DFT results

LaPt<sub>2</sub>Mg<sub>2</sub> (P4/mmm)
functional: DFT (PBEsol)
resistivity at 300 K: 18.1 μΩ cm